{"formula": "Ca2Ni3O8", "sg": "C2/m, No. 12", "case": "(110) surface, O-terminated, with O and Ca beneath, from the bulk band edges", "xc": "HSE", "conduction band minimum below the vacuum level [eV]": 4.17}
{"formula": "BaAgScTe2Se", "sg": "Cmcm", "case": "Ag migration by the interstitial mechanism, charge: 1, path: the easiest", "xc": "r2SCAN+rVV10 on a learned potential's paths", "migration energy [eV]": 0.50}